crystal & system & functional & remark & lower bound on the imaginary frequency of the transition state [cm⁻¹] & ZPE(TS) − ZPE(separated reactants) [eV] \\
\hline
a-SiO$_{2}$ slab with 4.1 surface OH per nm² & reaction O-H* + SiH3Me → O-SiH2Me* + H2 (SiH3Me = methylsilane), supercell area of 1.45 nm² & r2SCAN+rVV10 & one patch of a glass that a learned potential made; the slab has a lower form & 870 & -0.09 \\